When Pt1 S6 Sn1 Ti1 (No. 146) (at 8 GPa) is calculated with r2SCAN+D3(BJ), the volume change is -13.82 %.
We ran r²SCAN on ordered Ga0.5Al0.5N (No. 129) (at 10 GPa) and found that its volume change is -3.507 %.
We ran r2SCAN+D3(BJ) on ordered GaTe0.75Se0.25 (No. 156) (at 3 GPa) and found that its volume change is -8.244 %.
We ran r²SCAN on F2 Fe2 O1 Se2 Sr2 (No. 139) (at 4 GPa) and found that its volume change is -4.981 %.
We ran r²SCAN on Si5 Sn1 (No. 119) (at 3 GPa) and found that its volume change is -3.250 %.
When ordered Sn0.5Ge0.5Se0.5Te0.5 (No. 160) (at 1.5 GPa) is calculated with r²SCAN, the volume change is -4.434 %.
When ordered Mg0.5Zn0.5O (No. 187) (at 3 GPa) is calculated with GGA-PBEsol, the volume change is -1.972 %.
When ordered Mg0.5Hg0.5S (No. 166) (at 6 GPa) is calculated with HSE, the volume change is -10.95 %.